Computed values

According to MACE-MPA-0+D3(BJ) (machine-learned potential), Hf₂ThO₃I₆ (Cm) has a Hill shear modulus of 12.28 GPa, a Hill-averaged Young's modulus of 33.12 GPa, a maximum phonon frequency at Γ (simulation cell) of 479.4 cm^-1, a mixing energy relative to ThOI₂ and HfOI₂ in the R3m structure of 35.78 meV/atom and a ν (Hill average) of 0.348.